Calculated properties

Formula	Symmetry	Case	Method	Remark	WF [eV]	measured
ReSTe(001) surface	F-43m	15.0 Å film	r2SCAN	-	4.79	-
TiSeTe	P3m1	freestanding sheet, 2 layers	r2SCAN+rVV10	doubtful	4.84	-
B20 NiSi	P213	(001) surface, 8.9 Å film	LDA	-	4.89	NiSi (Pnma): work function = 4.84 eV (approximate value)
K2NiF4-type VSr2O4(001) surface	-	18.8 Å film	HSE06	doubtful: this k-mesh is coarse for a metal	2.23	-
Cu2Pt(010) surface	P21/m	5.4 Å film	r2SCAN	-	4.82	-
MnNiAs	F-43m	(110) surface, 4.0 Å film	LDA	-	4.39	-
MoW2Si6(001) surface	C222	6.6 Å film	HSE06	-	4.43	-
CoB	Pnma	(001) surface, 7.8 Å film	vdW-DF-cx	-	5.05	-
BiNi2Y2Sb(11-20) surface	R3m	6.8 Å film	PBE	-	3.70	-
CaN2(100) surface	I4/mmm	7.1 Å film	r2SCAN+D4	-	2.47	-
Mn2GaAl	Pmmm	(110) surface, 8.7 Å film	PW91	-	4.41	-
alpha-LiAlO2	R-3m	(10-10) surface, 8.2 Å film	PW91	-	6.06	-
BGaAlP3	Imm2	(010) surface, 5.4 Å film	PBEsol	-	5.24	-
FeCo(010) surface	P21/m	9.9 Å film	PBEsol	-	4.98	-
TiP	P63/mmc	(11-20) surface, 3.5 Å film	PBEsol	-	4.97	-
LiAg2	-	(001) film, about 14 Å thick ({0001} on the underlying hexagonal axes), with Au for the outermost Ag	PBEsol	-	4.13	-
2H-LaBr2	-	freestanding sheet, 2 layers	PBE+D3(BJ)	-	4.04	-
FeB-type HfSi(100) surface	-	10.3 Å film	LDA	-	3.12	-
Bi2Te3-type In2Te3	-	freestanding sheet, 3 layers	PBE+D4	-	5.25	-
MoHfSi(010) surface	Pnma	6.9 Å film	PBE	-	3.96	-
Al2NiPt(100) surface	Pmn21	8.3 Å film	PBE	-	4.74	-
CoAgCaAs2(100) surface	I-4m2	4.1 Å film	PBEsol	-	4.64	-
MnCoCTe(100) surface	Pmn21	8.8 Å film	r2SCAN	doubtful	4.73	-
ReMoSe4	C2/m	freestanding sheet, 1 layer	PBE	-	4.28	-